First-principles data

CMo₂Pt (P3̄m1), (101̄0) slab, 7.5 Å thick layer; PET-OMAD-S (machine-learned potential); γ_surf 2.18 J m⁻²
Hg₃Te₄Zn (R3m), (112̄0) slab, 4.5 Å thick layer; r2SCAN; γ_surf 0.13 J m⁻²
CoAu2CuSn4 (P3m1), (11-20) surface, 4.1 Å film; r2SCAN; γ_surf 0.82 J m⁻²
IrNb₅Rh₄ (P4/mmm), (110) slab, 4.0 Å thick layer; GAM (remark: doubtful: it includes the strain energy of another functional's geometry); γ_surf 2.73 J m⁻²
Gd2S3-type scandium oxide, (100) slab, 11.2 Å thick layer; HSE06; γ_surf 0.66 J m⁻²
hexagonal H₃O₃Y, (0001) slab, 8.7 Å thick layer; vdW-DF-cx (remark: doubtful: it includes the strain energy of another functional's geometry); γ_surf 0.95 J m⁻²
barium disilicide (BaSi₂) (P4₃32), (001) slab, 8.3 Å thick layer; PET-OMat-S (machine-learned potential); γ_surf 0.51 J m⁻²
In₂LaMgZn (I4̄m2), (100) slab, 6.7 Å thick layer; r2SCAN; γ_surf 1.01 J m⁻²
C₂HfNTi₂ (P3m1), (112̄0) slab, 9.3 Å thick layer; HSE06 (remark: doubtful: it includes the strain energy of another functional's geometry); γ_surf 3.63 J m⁻²
Cd₂S₂Se₃Zn₃ (R3m), (112̄0) slab, 4.0 Å thick layer; LDA (remark: doubtful: it includes the strain energy of another functional's geometry); γ_surf 0.40 J m⁻²
Ag₂SnTe₃ (Cmc2₁), (100) slab, 6.7 Å thick layer; PET-OMat-S (machine-learned potential); γ_surf 0.13 J m⁻²
Al₃PtTa₂ (P6₃/mmc), (101̄0) slab, 8.9 Å thick layer; PBEsol; γ_surf 2.21 J m⁻²
cobalt phosphosulfide (CoPS) (Pmn2₁), (010) slab, 13.1 Å thick layer; LDA (remark: doubtful: it includes the strain energy of another functional's geometry); γ_surf 1.97 J m⁻²
Ir2InO6 (P-31m), (11-20) surface, 5.1 Å film; HSE06 (remark: doubtful: it includes the strain energy of another functional's geometry); γ_surf 1.22 J m⁻²
Ag2In3 (C2/m), (100) surface, 13.5 Å film; r²SCAN+rVV10 (remark: doubtful: it includes the strain energy of another functional's geometry); γ_surf 0.64 J m⁻²
Co₂Ga₂Sr (P4/nmm), (100) slab, 4.2 Å thick layer; HISS (remark: doubtful: it includes the strain energy of another functional's geometry); γ_surf -0.12 J m⁻²
C₆Ti₅Zr (C2/m), (010) slab, 9.3 Å thick layer; PET-MAD-S 1.6 (machine-learned potential); γ_surf 3.96 J m⁻²
PbO (P212121), (010) surface, 8.2 Å film; GAM (remark: doubtful: it includes the strain energy of another functional's geometry); γ_surf 0.08 J m⁻²
Co₂SnZr₂ (Cmmm), (100) slab, 5.8 Å thick layer; LDA; γ_surf 2.27 J m⁻²
CoCrV₄ (P4/mmm), (110) slab, 8.2 Å thick layer; PET-OMat-S (machine-learned potential); γ_surf 2.65 J m⁻²
AlPt₅ (C2/m), (100) slab, 11.5 Å thick layer; LDA (remark: doubtful: it includes the strain energy of another functional's geometry); γ_surf 2.01 J m⁻²
As₂Ni₄Yb (P4₂/mnm), (001) slab, 9.2 Å thick layer; r²SCAN+rVV10 (remark: doubtful: it includes the strain energy of another functional's geometry); γ_surf 1.94 J m⁻²
Pt3Ni (R-3m), (11-20) surface, 6.8 Å film; PBEsol; γ_surf 2.36 J m⁻²
MnMoP₂ (P6₃/mmc), (112̄0) slab, 6.4 Å thick layer; PBEsol; γ_surf 2.38 J m⁻²
ScHfP2 (R-3m), (10-10) surface, 10.6 Å film; optPBE-vdW (remark: doubtful: it includes the strain energy of another functional's geometry); γ_surf 2.10 J m⁻²
AgAl₇ (R3̄m), (112̄0) slab, 7.2 Å thick layer; PBEsol; γ_surf 1.10 J m⁻²
HfCuSi2 (P4/nmm), (100) surface, 7.3 Å film; HSE06 (remark: doubtful: it includes the strain energy of another functional's geometry); γ_surf 2.14 J m⁻²
PuOBr (P4/nmm), (100) surface, 10.1 Å film; PBEsol+U (remark: doubtful: it includes the strain energy of another functional's geometry); γ_surf 0.81 J m⁻²
Ir₆Ti₅Zn (Immm), (001) slab, 18.5 Å thick layer; PET-OMat-S (machine-learned potential); γ_surf 2.32 J m⁻²
Au₂SbSr₂ (Immm), (010) slab, 9.9 Å thick layer; PBEsol; γ_surf 0.56 J m⁻²
Ag₄Au₅Zn (P4/mmm), (101) slab, 11.4 Å thick layer; vdW-DF3-opt1 (remark: doubtful: it includes the strain energy of another functional's geometry); γ_surf 1.29 J m⁻²
Co₄Ni (Immm), (001) slab, 18.3 Å thick layer; PBEsol; γ_surf 2.97 J m⁻²